First-principles data

crystal & system & method & m$_{e}$* [m0] \\
\hline
monoclinic lithium sulfate & under uniaxial strain of -2.25% in the [010] direction, other dimensions fixed & PBEsol & 0.64 \\